DFT results

## LaCo4B4 in P4_2/n
r2SCAN meta-GGA results
calculated bandgap energy: 0.00 eV

## SrCuMnSe3 in P21/m
HSE06 hybrid DFT results
calculated bandgap energy: 0.00 eV